First-principles data

## Ni impurity at the Sigma 11 (113) symmetric tilt boundary about [1-10] in fcc Cu, A = 0.85 nm² per solute
RPBE results
remark: the same calculation in r2SCAN missed its lab check
segregation energy from a substitutional site in bulk Cu (negative if bound) (most stable site): 0.02 eV